DFT results

When an O atom (bonded to 2 Ga and 1 Zn; 3.04 Å from the defect) at an O vacancy (charge +2; the missing O was bonded to 1 In, 1 Ga and 1 Zn; nearest metals Ga at 2.1 Å, Zn at 2.1 Å, In at 2.5 Å, Ga at 3.0 Å and Zn at 3.4 Å) in glassy InGaZnO4 is calculated with r2SCAN (remark: not checked against measurements; a learned potential made the glass; without the cell's charged background, about 0.2 eV higher per unit of positive charge; with the core hole its sign may differ), the initial-state contribution to the O 1s binding energy shift from the average over O atoms in the defect-free film is 0.53 eV and the initial-state ΔBE(O 1s) vs. the same atom without the defect is 0.06 eV.